Simulation summary

Formula	Symmetry	Functional	Result
Cr3TeI7	P3m1	r2SCAN+U+rVV10	minimum chromium–tellurium bond distance d_min 2.72 Å; minimum chromium–iodine bond distance d_min 2.75 Å
Ba3Bi2O9Pu	P-3m1	DFT-r2SCAN	minimum plutonium–oxygen bond distance d_min 2.07 Å; minimum bismuth–oxygen bond distance d_min 2.21 Å; minimum barium–oxygen bond distance d_min 3.03 Å